Computed values

GGA-PBE predicts that Si4C3Sn [P3m1] has a N(E) within ~0.4 eV of EF of 0.274 states/eV per atom.

HSE06@PBE predicts that a sheet of W2S3Se [Pm] (2 layers) has a calculated band gap Eg of 1.7 eV.

GGA-PBE gives a Fe substitutional on Si in SiGe [P-6m2] (1 in every 18 substituted) a cell parameter a of 3.953 angstrom, a c of 6.509 angstrom, an average nearest-neighbor distance at the 4-coordinate dopant site of 2.344 angstrom and a change in average atomic volume of -0.226 %.

r2SCAN meta-GGA gives a neutral B interstitial in B5P3As2 [R3m] (40-atom cell) a calculated HOMO-LUMO gap of 0.000 eV.